First-principles data

| crystal | system | theory | remark | result |
|---|---|---|---|---|
| titanium at the (110) twist boundary (Σ3) of bcc molybdenum | substituting for Mo, 4.75 solute atoms per nm² | PBEsol + Landauer transport | the same calculation in r2SCAN missed its lab check on pure metals' clean boundaries; the solute hardly binds there; the solute's site lies off the boundary plane; the solute changed the boundary's structure; may not be converged | ΔγGB (specific resistance change from the clean GB) 0.228 fΩ m²; specific resistance (resistance × area) 0.969 fΩ m²; average reflection probability R 53.7 %; Landauer G/A 0.5544 ×10¹⁵ S/m² |
| Ta at the (10-13)[1-210] symmetric tilt grain boundary in hcp Ru | substituting for Ru, 4.5 solute atoms per nm² | LAK + Landauer transport | the same calculation in r2SCAN missed its lab check on pure metals' clean boundaries; may not be converged | ΔγGB (specific resistance change from the clean GB) 0.191 fΩ m²; specific resistance (resistance × area) 0.509 fΩ m²; average reflection probability R 47.3 %; Landauer G/A 0.9296 ×10¹⁵ S/m² |
| P substituting for Al at the Σ9 (221)[1-10] symmetric tilt grain boundary in CsCl-type RuAl | 3.75 solute atoms per nm² | PBEsol + Landauer transport | the same calculation in r2SCAN missed its lab check on pure metals' clean boundaries; may not be converged | ΔγGB (specific resistance change from the clean GB) 0.177 fΩ m²; specific resistance (resistance × area) 0.996 fΩ m²; average reflection probability R 57.9 %; Landauer G/A 0.5807 ×10¹⁵ S/m² |
| O at the Σ11 (113)[1-10] STGB in fcc Cu | interstitial, 3.14 solute atoms per nm² | LAK + Landauer transport | the same calculation in r2SCAN missed its lab check on pure metals' clean boundaries; may not be converged | ΔγGB (specific resistance change from the clean GB) 0.297 fΩ m²; specific resistance (resistance × area) 0.364 fΩ m²; average reflection probability R 29.2 %; Landauer G/A 0.8009 ×10¹⁵ S/m² |
| Ni substituting for Si at the asymmetric 104° grain boundary (2 -3 5)/(-1 0 -1) in MnP-type NiSi | lowest arrangement found, 6.33 antisite atoms per nm² | PBEsol + Landauer transport | the same calculation in r2SCAN missed its lab check on pure metals' clean boundaries; includes any change in the boundary's own structure; may depend on the cell's size; may not be converged | ΔγGB (specific resistance change from the clean GB) 0.76 fΩ m² |
| CsCl-type NiAl Σ3 (112)[1-10] symmetric tilt boundary with Cl replacing Al | 1.24 solute atoms per nm² | LAK + Landauer transport | the same calculation in r2SCAN missed its lab check on pure metals' clean boundaries; may not be converged | ΔγGB (specific resistance change from the clean GB) 0.151 fΩ m²; specific resistance (resistance × area) 0.457 fΩ m²; average reflection probability R 32.3 %; Landauer G/A 0.7072 ×10¹⁵ S/m² |
| C at the Σ5 (210)[001] symmetric tilt grain boundary in fcc Rh | interstitial, 6.19 solute atoms per nm² | PBEsol + Landauer transport | the same calculation in r2SCAN missed its lab check on pure metals' clean boundaries | ΔγGB (specific resistance change from the clean GB) 0.251 fΩ m²; specific resistance (resistance × area) 0.569 fΩ m²; average reflection probability R 57.2 %; Landauer G/A 1.005 ×10¹⁵ S/m² |
| silicon-containing Σ = 7 (321)[-111] symmetrical tilt boundary in face-centred cubic Ir | substituting for Ir, 3.62 solute atoms per nm² | PBEsol + spin-orbit coupling + Landauer transport | the same calculation in r2SCAN missed its lab check on pure metals' clean boundaries; the solute changed the boundary's structure; the functionals differ widely on the added resistance; may not be converged | ΔγGB (specific resistance change from the clean GB) -0.025 fΩ m²; specific resistance (resistance × area) 0.718 fΩ m²; average reflection probability R 57.8 %; Landauer G/A 0.8056 ×10¹⁵ S/m² |
| Cu substituting for Al at the Σ5 (210)[001] symmetric tilt grain boundary in L12 Al3Sc | 2.68 solute atoms per nm² | LAK + Landauer transport | the same calculation in r2SCAN missed its lab check on pure metals' clean boundaries; may not be converged | ΔγGB (specific resistance change from the clean GB) 0.66 fΩ m²; specific resistance (resistance × area) 2.22 fΩ m²; average reflection probability R 56.1 %; Landauer G/A 0.2524 ×10¹⁵ S/m² |